Calculated properties

crystal	space group	theory	result
Tl2MnCrF6	I4/mmm	r2SCAN+U	number of electrons in occupied 6s states per Tl atom 1.9; centre of gravity of the occupied Tl 6s states with respect to the top of the valence band -4.84 eV; number of electrons in occupied 6p states per Tl atom 0.5; centre of gravity of the occupied Tl 6p states with respect to the top of the valence band -5.93 eV; number of electrons in occupied 3d states per Mn atom 5.1; centre of gravity of the occupied Mn 3d states with respect to the top of the valence band -3.36 eV
La-Pt-Sn compound La8PtSn2	#12	r2SCAN	number of electrons in occupied 5d states per La atom 2.2; lanthanum 5d band centre (filled states only, Fermi level at zero) -1.39 eV; number of electrons in occupied 4f states per La atom 0.1; lanthanum 4f band centre (filled states only, Fermi level at zero) -1.22 eV; number of electrons in occupied 5d states per Pt atom 8.8; platinum 5d band centre (filled states only, Fermi level at zero) -3.68 eV
Ba-Ag-Zn-Ga compound Ba2Ag3Zn4Ga	#115	r2SCAN	number of electrons in occupied 4s states per Ga atom 1.7; gallium 4s band centre (filled states only, Fermi level at zero) -5.90 eV; number of electrons in occupied 4p states per Ga atom 3.2; gallium 4p band centre (filled states only, Fermi level at zero) -2.21 eV
C14H13IN2PdS	#2	r2SCAN+rVV10	number of electrons in occupied 2p states per N atom 3.1; centre of gravity of the occupied N 2p states with respect to the top of the valence band -5.23 eV; number of electrons in occupied 1s states per H atom 0.7; centre of gravity of the occupied H 1s states with respect to the top of the valence band -5.64 eV; number of electrons in occupied 4d states per Pd atom 8.9; centre of gravity of the occupied Pd 4d states with respect to the top of the valence band -2.00 eV
V3O5F	#6	r2SCAN+U	number of electrons in occupied 3d states per V atom 3.0; centre of gravity of the occupied V 3d states with respect to the top of the valence band -3.45 eV; number of electrons in occupied 2p states per O atom 4.9; centre of gravity of the occupied O 2p states with respect to the top of the valence band -4.39 eV; number of electrons in occupied 2p states per F atom 5.6; centre of gravity of the occupied F 2p states with respect to the top of the valence band -6.57 eV
K2Cd3Te4	Pnma	r2SCAN+rVV10	number of electrons in occupied 3p states per K atom 6.0; centre of gravity of the occupied K 3p states with respect to the top of the valence band -13.82 eV; number of electrons in occupied 4d states per Cd atom 10; centre of gravity of the occupied Cd 4d states with respect to the top of the valence band -8.14 eV; number of electrons in occupied 5s states per Te atom 1.9; centre of gravity of the occupied Te 5s states with respect to the top of the valence band -10.28 eV
Cu-Ag compound Cu3Ag	#12	r2SCAN	number of electrons in occupied 3d states per Cu atom 9.8; copper 3d band centre (filled states only, Fermi level at zero) -2.79 eV; number of electrons in occupied 4d states per Ag atom 9.8; silver 4d band centre (filled states only, Fermi level at zero) -5.34 eV
lanthanum(III) tungstate	#15	r2SCAN	number of electrons in occupied 5d states per La atom 1.0; centre of gravity of the occupied La 5d states with respect to the top of the valence band -2.78 eV; number of electrons in occupied 4f states per La atom 0.2; centre of gravity of the occupied La 4f states with respect to the top of the valence band -1.79 eV; number of electrons in occupied 5d states per W atom 3.1; centre of gravity of the occupied W 5d states with respect to the top of the valence band -3.63 eV
ZrNiAs2	P4/nmm	r2SCAN	number of electrons in occupied 4d states per Zr atom 3.1; zirconium 4d band centre (filled states only, Fermi level at zero) -3.06 eV; number of electrons in occupied 3d states per Ni atom 8.9; nickel 3d band centre (filled states only, Fermi level at zero) -1.97 eV; number of electrons in occupied 4s states per As atom 1.6; arsenic 4s band centre (filled states only, Fermi level at zero) -11.89 eV
Sc3PdGa3Ge2	P-62m	r2SCAN	number of electrons in occupied 3d states per Sc atom 1.9; scandium 3d band centre (filled states only, Fermi level at zero) -2.36 eV; number of electrons in occupied 4d states per Pd atom 9.2; palladium 4d band centre (filled states only, Fermi level at zero) -4.37 eV; number of electrons in occupied 4s states per Ga atom 1.1; gallium 4s band centre (filled states only, Fermi level at zero) -7.48 eV
Ba2FeInO5 (barium iron indium oxide)	#36	r2SCAN+U	number of electrons in occupied 5p states per Ba atom 5.9; centre of gravity of the occupied Ba 5p states with respect to the top of the valence band -10.41 eV; number of electrons in occupied 3d states per Fe atom 5.8; centre of gravity of the occupied Fe 3d states with respect to the top of the valence band -4.96 eV; number of electrons in occupied 5s states per In atom 0.7; centre of gravity of the occupied In 5s states with respect to the top of the valence band -4.38 eV
K2Zr(IO3)6	#148	r2SCAN	number of electrons in occupied 3p states per K atom 6.0; centre of gravity of the occupied K 3p states with respect to the top of the valence band -10.94 eV; number of electrons in occupied 4d states per Zr atom 1.8; centre of gravity of the occupied Zr 4d states with respect to the top of the valence band -3.62 eV; number of electrons in occupied 5p states per I atom 2.2; centre of gravity of the occupied I 5p states with respect to the top of the valence band -4.98 eV